Calculated properties

transition-state theory on HSE06-D3(BJ)//r2SCAN+rVV10 run on a-SiO₂ slab with 4.1 surface OH per nm², bis(diethylamino)silane adsorbed, 1.45 nm² supercell (remark: not checked against measurements; one patch of a glass that a learned potential made; the reference surface relaxed to a lower form; the slab has a lower form) finished: Arrhenius activation energy of molecular desorption at 250 °C = 1.16 eV, log10 of the first-order rate constant for molecular desorption in s⁻¹ at 150 °C = 5.7, log10 of the first-order rate constant for molecular desorption in s⁻¹ at 250 °C = 8.4, log10 of the first-order rate constant for molecular desorption in s⁻¹ at 350 °C = 10.2, log10 of the first-order rate constant for molecular desorption in s⁻¹ at 450 °C = 11.4